Simulation summary

Formula & Case & Method & Remark & Result \\
\hline
HfO$_{2}$(001) (monoclinic, fluorinated, bridging F: 7.6 nm⁻²) & C atom (bonded to H and 3 F) of intact adsorbed CHF3, coverage 0.95 × 10¹⁴ cm⁻² & r2SCAN on r2SCAN+rVV10 geometries & one of several forms of this termination; the surface is metastable, as it has a lower form; less sure, as electrons probably drifted into a level that the hole pulls down & Bader charge of C (with the core hole, counting its charge) 0.87 e; adsorbate's gain of Bader electrons with the core hole (which overstates the charge transfer) 0.13 \\
α-cristobalite SiO$_{2}$(101) slab with single (Q3) silanols at a coverage of 4.9 nm⁻² & C atom (in CH6AlN2; bonded to 3 H and Al) of the adsorbed product of the step O-AlMe2* + N2H4 → O-AlMe(NHNH2)* + CH4 (earlier: AlMe3 monomer binds at O-H and loses Me as CH4), coverage 0.61 × 10¹⁴ cm⁻² & r2SCAN on r2SCAN+rVV10 geometries & the product may have lower forms & Bader charge of C (ground state) -0.72 e; Bader charge of C (with the core hole, counting its charge) -1.36 e; adsorbate's gain of Bader electrons with the core hole (which overstates the charge transfer) 0.10 \\
bare, unpassivated (10$\bar{1}$0) AlN & C atom (in C9H17HfN2; bonded to 3 H and N; 2.7 Å above the adsorbate-free surface's top heavy atom; one of 2 alike) of reacted HfCp(NMe2)3 (split into C9H17HfN2 (on Al and N) and C2H6N (on Al)), coverage 0.59 × 10¹⁴ cm⁻² & r2SCAN on r2SCAN+rVV10 geometries & other products may be lower & Bader charge of C (ground state) 0.33 e; Bader charge of C (with the core hole, counting its charge) -0.79 e; adsorbate's gain of Bader electrons with the core hole (which overstates the charge transfer) 0.18 \\
bare (10$\bar{1}$0) β-Si$_{3}$N$_{4}$ & C atom (in C6H6N; bonded to H and 2 C, and to Si of the surface) of reacted aniline (split into C6H6N (on Si) and H (on N)), coverage 0.76 × 10¹⁴ cm⁻² & r2SCAN on r2SCAN+rVV10 geometries & other products may be lower & Bader charge of C (ground state) -0.41 e \\